Computed values

- NiPt2Au [R-3m]: r2SCAN unscreened free-carrier plasma energy ħω_p 6.99 eV, minimum unscreened plasma energy over polarizations 5.36 eV, ħω of the lowest plasmon 23.03 eV, LSPR quality factor −ε′/ε″ (λ = 633 nm) 0.71, solar energy absorption of an opaque layer 28 %, luminous transmittance of a 10 nm thick film 23 %
- monoclinic Al2MgBa2 [C2/m]: r2SCAN unscreened free-carrier plasma energy ħω_p 2.13 eV, minimum unscreened plasma energy over polarizations 1.82 eV, ħω of the lowest plasmon 9.62 eV, solar energy absorption of an opaque layer 47 %, luminous transmittance of a 10 nm thick film 28 %, hyperbolic spectral bandwidth Δ(ħω) 0.00 eV